## Y3Ir2Pd [C2/m]
HSEsol results
N(E) within ~0.4 eV of EF: 0.337 states/eV per atom

## BPd6Y2 [P4/mmm], Vac(Pd)^{0} center (12-fold site), 36-atom supercell
HISS results
N(E) within ~0.4 eV of EF: 0.260 states/eV per atom

## BiNbTi6 [Amm2], Sb(Bi) center, 1 in every 4 substituted
r2SCAN+SOC results
N(E) within ~0.4 eV of EF: 1.132 states/eV per atom

## IrLaO7Y2 [Cmcm]
AM05 results
N(E) within ~0.4 eV of EF: 0.390 states/eV per atom
spin polarization near EF: -25.50 %
maximum local spin moment: 1.115 μ_B

## TiNi6Zn [P4/mmm], Cu substituting for Ni (site 2 of 2), 1 in 24
DFT-r2SCAN results
N(E) within ~0.4 eV of EF: 0.634 states/eV per atom
spin polarization near EF: -45.67 %
maximum local spin moment: 0.303 μ_B

## V7Pt [Im-3m]
HSE12s results
N(E) within ~0.4 eV of EF: 0.801 states/eV per atom

## Fe2LaO12Sr3Ta2 [P1], F(O) center (site 3 of 12), with 4.17% fluorine
DFT-PBEsol results
remark: doubtful: two programs disagree under PBEsol
N(E) within ~0.4 eV of EF: 0.302 states/eV per atom
spin polarization near EF: -99.76 %
total spin magnetic moment of the cell: 17 μ_B
maximum local spin moment: 3.614 μ_B

## Zr3Ti4As4 [Immm], Ge substituting for As (8-fold site), 25% Ge
DFT-PBEsol results
N(E) within ~0.4 eV of EF: 0.733 states/eV per atom

## MnAl (manganese aluminum) [Pm-3m], Re(Mn) center, 1 in every 16 substituted
DFT-PBEsol results
N(E) within ~0.4 eV of EF: 0.953 states/eV per atom
spin polarization near EF: -73.10 %
total spin magnetic moment of the cell: 29.23 μ_B
maximum local spin moment: 2.081 μ_B

## Ge2Hf2Ti [P4/mbm], Vac(Hf)^{0} center, 30-atom supercell
DFT-PBEsol results
N(E) within ~0.4 eV of EF: 0.793 states/eV per atom

## HfPt3Se5Te3 [P3m1]
r2SCAN+D3(BJ) results
N(E) within ~0.4 eV of EF: 0.280 states/eV per atom

## Mg3Pd4Sb [R-3m]
r2SCAN+SOC results
N(E) within ~0.4 eV of EF: 0.290 states/eV per atom

## Cu8In3Sn [Cm], neutral In vacancy (next to 12 Cu and 4 In), 36-atom cell
DFT-PBEsol results
N(E) within ~0.4 eV of EF: 0.304 states/eV per atom

## CSi5 [Cmc21], Vac(Si)^{0} center (site 5 of 5), 60-atom supercell
DFT-HSE06 results
remark: doubtful: the average over energy may be far from the value at the Fermi level itself, and can even change the other way
N(E) within ~0.4 eV of EF: 0.026 states/eV per atom

## HfPtSe2Te2 [P-3m1], Se(Te)^{0} center, 24-atom supercell
HSE12 results
N(E) within ~0.4 eV of EF: 0.077 states/eV per atom

## Zr7TiN8 [P4/mmm]
OFR2 results
N(E) within ~0.4 eV of EF: 0.349 states/eV per atom

## C5NbTa3 [Cm]
DFT (LDA) results
N(E) within ~0.4 eV of EF: 0.376 states/eV per atom

## IrMo3RuW3 [R3], Pt(Ir) center, 1 in every 4 substituted
DFT-PBEsol results
N(E) within ~0.4 eV of EF: 1.006 states/eV per atom

## AlRu4Ta3 [P4/mmm], Ge(Al) center, 1 in every 4 substituted
HISS results
N(E) within ~0.4 eV of EF: 0.305 states/eV per atom

## Au5In [P4/mmm]
DFT-PBEsol results
N(E) within ~0.4 eV of EF: 0.334 states/eV per atom

## Zr4Ru5Ga [P4/mmm], neutral Ga vacancy, 40-atom cell
r2SCAN+SOC results
N(E) within ~0.4 eV of EF: 0.359 states/eV per atom

## Ba2Ca7 [P-31m], Hf(Ca) center (next to 6 Ba and 6 Ca), with 14.3% hafnium
rSCAN results
N(E) within ~0.4 eV of EF: 1.486 states/eV per atom

## Ti4AuC2As [P-6m2], Ag substituting for Au, 1 in 4
DFT-PBEsol results
N(E) within ~0.4 eV of EF: 0.629 states/eV per atom

## CaIr2Si [I41/amd]
rev-vdW-DF2 results
N(E) within ~0.4 eV of EF: 0.477 states/eV per atom